Calculated properties

| compound | case | theory | post-reaction bond distance R(Si-O) of the newly formed bond [Å] |
|---|---|---|---|
| α-cristobalite SiO2(101) with 4.9 single silanols per nm² | reaction OH* + AcOH → OAc* + H2O (surface group's replacement), 1.63 nm² cell | r2SCAN+rVV10 | 1.66 |